formula & space group & case & functional & remark & result \\
\hline
monoclinic HfO$_2$ & - & magnesium-carbon pair (MgHf–CO), charge -1, spin 1/2, on the O site with 3 Hf at a mean 2.08 Å, about C1 symmetry, nucleus: Mg with 6 O at 2.10 to 2.30 Å and 1 C at 2.34 Å, part of the defect, 2.34 Å from the atom with the most spin & PBEsol on HSE06 geometries & this charge is never the stable one & ²⁵Mg nuclear quadrupole coupling constant 3.70 MHz; Voronoi spin population of the atom 0.010 electrons \\
gas-phase ion-pair formation e⁻ + Se(NH2)(OtBu) → Se(NH2)⁻ + OtBu⁺ (rearranged) + e⁻ & - & - & r2SCAN-D4//ωB97X-D3(BJ) & not checked against measurements & 0 K thermochemical limit for the reaction 6.77 eV \\
hydroxylated (0001) surface of wurtzite ZnO with 5.6 bridging OH groups per nm² & - & surface Zn atom (bonded to 4 O; 1.3 Å below the adsorbate-free surface's top heavy atom; one of 2 alike) beside the adsorbed product of the step O-ZnMe* + H2O → O-Zn(OH)* + CH4 (earlier: ZnMe2 binds at O-H and loses Me as CH4), coverage 0.92 per nm² & HSE06 ΔSCF on r2SCAN+rVV10 geometries & its lab check passed, but had no case like this; the slab has an unscreened polarization field; the slab's own field lowers the top's lines by roughly 0.2 eV against the substrate's; its calibration, in a metal, may not carry over; the product may have lower forms & Zn 2p3/2 binding energy (referenced to the vacuum level of the adsorbate-free surface, calibrated to one measured line) 1024.45 eV \\
a-InGaZnO (In:Ga:Zn = 3:2:1) & - & O atom (neighbours Ga at 1.83 Å (which has 4 O), In at 2.10 Å (6 O), In at 2.20 Å (6 O)), defect-free, quenched sample 2, 1 eV broadening, energy scale calibrated to ZnO's measured peak & LAK with a full core hole on r2SCAN geometries & not checked against measurements; a learned potential made the glass & cross section at the 1st of 3 maxima in the O K-edge NEXAFS spectrum 1.01 Mb; cross section at the 2nd of 3 maxima in the O K-edge NEXAFS 0.98 Mb; O K-edge XANES peak cross-section (peak 3 of 3) 0.47 Mb \\
amorphous Al2O3 with 7.2 OH per nm² & - & C atom (bonded to 3 H and C; one of 4 alike) of intact adsorbed SiH2(NEt2)2, coverage 0.45 per nm² & r2SCAN ΔSCF on r2SCAN+rVV10 geometries & not checked against measurements; one small patch, and a learned potential made the glass; the surface is metastable, as it has a lower form & C 1s binding energy shift vs. C bonded to 3 H and C in gas-phase BDEAS -0.05 eV; initial-state part of the C 1s shift (relative to C bonded to 3 H and C in gaseous SiH2(NEt2)2) 0.62 eV; final-state (screening) part of the C 1s shift (relative to C bonded to 3 H and C in gaseous SiH2(NEt2)2) -0.67 eV \\
unterminated 4H-SiC(11-20) surface & - & C atom (in C2H5O; bonded to 3 H and C) of reacted EtOH (split into C2H5O (on Si) and H (on C)), coverage 0.93 per nm² & HSE06 ΔSCF on r2SCAN+rVV10 geometries & other products may be lower & C 1s binding energy (referenced to the vacuum level of the adsorbate-free surface, calibrated to one measured line) 289.84 eV; ΔBE(C 1s) vs. the substrate peak 1.95 eV \\
SiH$_4$* → SiH$_3$* + H* on Ru(0001) with 3.1 Me-amd per nm² & - & 1.59 nm² cell, Me-amd: N,N'-dimethylacetamidinate & harmonic transition-state theory on rev-vdW-DF2 & this method missed its lab check on clean surfaces' barriers; any barrier to entering the layer is left out & base-10 logarithm of the reaction probability per incident gas molecule at 300 °C, if not blocked by the layer 0.0 \\
a single S adatom on Pt(100) & - & - & GGA-PBEsol & not checked against measurements & atomic adsorption energy with respect to the isolated atom (negative means binding) -6.308 eV \\
reaction 1/2 [ScCl3]2(g) + 5/2 SiH2Cl2(g) → ScSi(s) + 3/2 SiHCl3(g) + 7/2 HCl(g) & - & - & CCSD(T) with measured sublimation enthalpies and rev-vdW-DF2's formation energy of the solid & - & reaction enthalpy at 298 K 3.72 eV \\
TaC & Fm-3m, no. 225 & freestanding 0.63 nm thick membrane with (110) surface orientation, made, 4 atomic layers & PBEsol on rescaled r2SCAN geometries & this method missed its lab check on elements' work functions & workfunction ϕ 4.26 eV \\
thermal ALD, film: CoSi$_2$, starting surface: CoSi$_2$(110), mixed Co/Si termination, pulse sequence: CoCl$_2$, SiH$_3$Cl & - & doses: 10 Pa for 2 s then 100 Pa for 10 s, with 5 s purges & a mean-field microkinetic model on optB88-vdW//rev-vdW-DF2 (worse than guessing on published processes) & this model missed its lab check; growth may be false or begin too cold, as the functionals may put it too far downhill; growth from the precursor alone may be false; some by-products' volatility is assumed; saturation is unsure, as dense layers rebuild the surface; unlimited, CVD-like growth from an endless supply of gas, with solid CoCl2 favoured; the amount may depend on the film's assumed reach & net Co deposition per ALD cycle at 200 °C 50 atoms/nm²; net Si deposition per ALD cycle at 200 °C 100 atoms/nm² \\
Ge(100)-2×1 covered by SH and H (one each per dimer), same-side SH arrangement along the dimer row & - & reaction S-H* + AlMe3 → S-AlMe2* + CH4 (first ligand exchange), 1.28 nm² cell & r2SCAN+rVV10 & not checked against measurements & reactant adsorption energy (negative if bound) -0.83 eV; reaction energy ΔE, separated reactants → separated products -2.10 eV; reaction energy at the most stable site found, from separated reactants to separated products -2.15 eV; energy of reaction from isolated reactants to adsorbed products, before any product desorbs -2.25 eV; product desorption energy 0.15 eV \\
single Pb atom on freestanding pristine monolayer 1T-PtS$_2$ & - & - & RPBE on r2SCAN+rVV10 geometries & not checked against measurements & through-sheet diffusion barrier from where the atom lands 3.53 eV \\
SiBCN (amorphous, 8 at% H, model formula Si$_{28}$B$_{24}$N$_{54}$C$_8$H$_{10}$) & - & reaction Si-N + CH3OH → Si-OCH3 + H-N of one molecule with one Si-N bond, at one 1.78 Å bond picked as typical, with the attacked Si bonded to 4 N, and the leaving N to 3 Si at angles of 111° and 122° to the bond & r2SCAN+rVV10 & barely checked against measurements; the glass is a bond-switching model; other bonds change too; this glass's gap and easiest reactions may be those of defects; probably about 0.2 eV too low, to judge by coupled cluster on molecules & TS energy (relative to the isolated molecule and bare glass) 2.19 eV; E$_{act}$ with respect to the molecule's most favorable state next to the bond 0.88 eV \\
zinc blende GaAs & F-43m, no. 216 & sulfur-nitrogen pair (SAs–NAs), charge 0, spin 1/2, about Cs symmetry, nucleus: Ga with 1 S at 2.42 Å and 3 As at 2.44 to 2.45 Å, 4.46 Å from the atom with the most spin & DD-PBE0 on HSE06 geometries & this charge is never the stable one; probably depends on the cell's size & Voronoi spin population of the atom 0.027 electrons \\
OH-terminated α-cristobalite SiO$_2$(101) with 4.9 single Si-OH groups per nm² & - & band of the antisymmetric C-H stretch of CH3 bonded to Si (6 modes per cell) at the reacting site before the step O-SiMe3* + AlMe2(OiPr) → O-AlMe(OiPr)* + SiMe4 (earlier: SiMe3(NMe2) binds at O-H and loses NMe2 as HNMe2), 1.6 nm² cell & GGA-PBEsol & not checked against measurements & surface-normal component of the infrared intensity per cell 7.8 km/mol \\